{"compound": "Cs2AuCuTe2", "space_group": "C2/m", "method": "HSE06", "formation energy per atom [eV/atom]": -0.80}
{"compound": "Zr3S", "space_group": "P6_322", "method": "mBEEF", "formation energy per atom [eV/atom]": -0.80}
{"compound": "AgGe2As3", "space_group": "Cc", "method": "PBEsol", "formation energy per atom [eV/atom]": 0.06}
{"compound": "SrLa2Se2F4", "space_group": "I4/mmm", "method": "PBEsol", "formation energy per atom [eV/atom]": -3.34}
{"compound": "Rb2PdNiH6", "space_group": "P-3m1", "method": "BLYP", "remark": "doubtful: it includes the strain energy of another functional's geometry", "formation energy per atom [eV/atom]": -0.18}
{"compound": "Hf4Pd", "space_group": "I4/mmm", "method": "vdW-DF2", "remark": "doubtful: it includes the strain energy of another functional's geometry", "formation energy per atom [eV/atom]": -0.23}
{"compound": "Lu3Co2Zn", "space_group": "P4/mmm", "method": "r2SCAN", "formation energy per atom [eV/atom]": -0.30}
{"compound": "Ba4SO3", "space_group": "P-43m", "method": "HSE06", "remark": "doubtful: it includes the strain energy of another functional's geometry", "formation energy per atom [eV/atom]": -2.38}
{"compound": "Fe5Ga4Si", "space_group": "P4/mmm", "method": "PET-OMat-S (machine-learned potential)", "formation energy per atom [eV/atom]": -0.13}
{"compound": "Fe2Rh3Ge", "space_group": "P-3m1", "method": "r2SCAN", "formation energy per atom [eV/atom]": -0.32}
{"compound": "MgCu4P2", "space_group": "R-3m", "method": "PBEsol", "formation energy per atom [eV/atom]": -0.20}
{"compound": "NaLi2LaP2", "space_group": "P-3m1", "method": "vdW-DF2", "formation energy per atom [eV/atom]": -1.05}
{"compound": "ZrMoS2Te2", "space_group": "P3m1", "method": "LDA", "remark": "doubtful: it includes the strain energy of another functional's geometry", "formation energy per atom [eV/atom]": -0.83}
{"compound": "InGaMgO4", "space_group": "R3m", "method": "HSE06", "formation energy per atom [eV/atom]": -2.08}
{"compound": "TiCrAl6", "space_group": "P4/mmm", "method": "TM", "formation energy per atom [eV/atom]": -0.28}
{"compound": "LuVNO", "space_group": "P4/mmm", "method": "r2SCAN", "formation energy per atom [eV/atom]": -2.19}